When Ba2PbV6O18 (C222) is calculated with GGA-PBEsol, the average volume per atom is 15.2 Å^3/atom.